Formula & Symmetry & System & measured & Functional & Remark & Result \\
\hline
GeSe₂ & Fdd2 & aluminum at the germanium position, 8a site at (0, 0, 0) & - & r²SCAN+rVV10 with HSE06 band edges & further charges may be stable & number of unpaired electrons per defect of charge 0 1; number of unpaired electrons per defect of charge -1 0.00 \\
wurtzite ZnO & P6₃mc & silver–vacancy complex (Ag(Zn)–V(O)) & - & DFT-r2SCAN & - & lowest energy found relative to the nearest-neighbour configuration for defects 3.23 Å apart in charge state +1 0.90 eV; lowest energy found relative to the nearest-neighbour configuration for defects 3.79 Å apart in charge state +1 1.08 eV; lowest energy found relative to the nearest-neighbour configuration for defects 4.57 Å apart in charge state +1 1.00 eV \\
zinc-blende Ge₀.₅Si₀.₅ & - & aluminum at the silicon position, in the growth regime where the defect forms most readily & - & r²SCAN with HSE06 band edges & - & formation energy at the VBM for charge state 0 0.70 eV; formation energy at the VBM for charge state -1 0.74 eV \\
half-Heusler HfPdSn & F-43m & (111) surface, ending in Sn over Pd and, on the other side, ending in Hf over Pd & - & DFT-r2SCAN & - & surface energy γ̄ (mean of top and bottom surfaces) 1.78 J m-2; surface LUMO depth below the bulk conduction band minimum 0.16 eV; average isotropic surface stress (positive = tensile) -0.1 N/m \\
Zr₃Pd₄Bi₂Sb₂ (101) & I4̄2m & terminated by a half-occupied layer of Bi, with Pd beneath, from the bulk band edges & - & DFT-HSE06 & - & E_vac − E_CBM 3.81 eV \\
InF2 & C2/c & (111) surface, ending in F over F, from the bulk band edges & - & DFT-r2SCAN & - & ionization energy 5.32 eV \\
Y₂ScN₃ & P3̄m1 & magnesium at the scandium position & - & DD-RSH-CAM & - & ε(−1/0) − Ev 0.00 eV; Ec − ε(−1/0) 0.99 eV \\
Ni (0001) & P6₃/mmc & Ni-terminated, with Ni beneath & Ni (phase not stated): work function = 5.15 eV (clean surface in vacuum) & DFT-r2SCAN & - & E_vac − EF 4.87 eV \\